* BaLaSn2N3 (space group R-3m): r²SCAN density 6.34 g/cm³, energy above competing phases 293 meV/atom, cohesive energy 4.29 eV/atom, states at Fermi level 0.16 per eV per atom
* AgFe$_{4}$F$_{14}$ (space group No. 58): r²SCAN+U density 4.23 g/cm³, energy above competing phases 49 meV/atom
* La$_{2}$Ge$_{2}$VN$_{5}$ (space group No. 4): r²SCAN density 5.71 g/cm³, energy above competing phases 65 meV/atom, cohesive energy 5.44 eV/atom
* Mg$_{2}$CoO$_{4}$ (space group No. 227): r²SCAN density 3.96 g/cm³, energy above competing phases 113 meV/atom, cohesive energy 4.88 eV/atom
* GeIr2O7 (space group Pnma): r²SCAN+rVV10 density 8.58 g/cm³, energy above competing phases 148 meV/atom, cohesive energy 4.94 eV/atom, states at Fermi level 0.47 per eV per atom
* BaSr$_{3}$Pt$_{3}$Au$_{2}$ (space group No. 63): r²SCAN density 9.32 g/cm³, cohesive energy 4.30 eV/atom, states at Fermi level 0.307 per eV per atom
* Li$_{4}$Mn$_{3}$Ga$_{2}$Te$_{9}$ (space group No. 5): r²SCAN density 4.50 g/cm³, energy above competing phases 77 meV/atom, cohesive energy 3.00 eV/atom, states at Fermi level 0.36 per eV per atom
* Li$_{10}$MnO$_{6}$ (space group No. 7): r²SCAN+U density 2.45 g/cm³, energy above competing phases 44 meV/atom
* NbOsIr (space group No. 141): r²SCAN density 17.26 g/cm³, energy above competing phases -25 meV/atom, cohesive energy 7.68 eV/atom, states at Fermi level 0.52 per eV per atom
* sodium borohydride (NaBH$_{4}$) (space group No. 137): r²SCAN density 1.17 g/cm³, energy above competing phases -84 meV/atom, cohesive energy 3.15 eV/atom; vs experimental value: NaBH4 (phase not stated): density = 1.07 g/cm³ (298 K, cubic crystals)
* YCoTiI7 (space group P2/c): r²SCAN+U+rVV10 density 4.93 g/cm³, energy above competing phases 35 meV/atom
* wadeite-type K$_{2}$TiSi$_{3}$O$_{9}$: r²SCAN density 2.98 g/cm³, energy above competing phases -19 meV/atom, cohesive energy 6.01 eV/atom
* MgB$_{26}$ (space group No. 118): SCAN density 2.54 g/cm³
* GdTi$_{4}$Fe$_{5}$ (space group No. 83): r²SCAN density 6.93 g/cm³, energy above competing phases 166 meV/atom, cohesive energy 4.64 eV/atom, states at Fermi level 0.83 per eV per atom
* WSe$_{5}$ (space group No. 4): r²SCAN+rVV10 density 6.45 g/cm³, energy above competing phases 32 meV/atom, cohesive energy 3.93 eV/atom
* AlSi (space group No. 51): r²SCAN density 2.52 g/cm³, energy above competing phases 59 meV/atom, cohesive energy 4.07 eV/atom, states at Fermi level 0.23 per eV per atom
* CaMgCo$_{2}$N$_{2}$ (space group No. 115): GGA-PBEsol density 4.52 g/cm³, energy above competing phases 42 meV/atom, states at Fermi level 0.49 per eV per atom
* NaAgSiF$_{6}$ (space group No. 62): r²SCAN density 3.63 g/cm³, energy above competing phases 46 meV/atom, cohesive energy 4.40 eV/atom
* In$_{2}$Ge$_{3}$Sb$_{2}$ (space group No. 44): r²SCAN+rVV10 density 5.59 g/cm³, energy above competing phases 124 meV/atom, cohesive energy 3.29 eV/atom, states at Fermi level 0.03 per eV per atom
* MgScTiS4 (space group Pm): r²SCAN density 2.81 g/cm³, energy above competing phases 35 meV/atom, cohesive energy 5.00 eV/atom
* La2Te3 (space group P42/nmc): r²SCAN+rVV10 density 6.14 g/cm³, cohesive energy 5.03 eV/atom; vs experimental value: La2Te3 (I-43d): cohesive energy = 4.76 eV per atom (heats of formation); La2Te3 (Th3P4-defect structure, I-43d): density = 6.6 g/cm³
* RuWO$_{6}$ (space group No. 3): r²SCAN+rVV10 density 6.63 g/cm³, energy above competing phases 45 meV/atom, cohesive energy 5.62 eV/atom, states at Fermi level 0.02 per eV per atom
* YB$_{2}$C$_{2}$ (space group No. 127): r²SCAN density 4.39 g/cm³, cohesive energy 6.88 eV/atom, states at Fermi level 0.182 per eV per atom
* Ni2MoO4 (space group Fd-3m): r²SCAN+U density 6.05 g/cm³, energy above competing phases 113 meV/atom